DFT results

compound & space group & method & magnetic moment per atom [μB/atom] \\
\hline
monoclinic CI₅Y₄ & C2/m & r2SCAN+rVV10 & 0.00 \\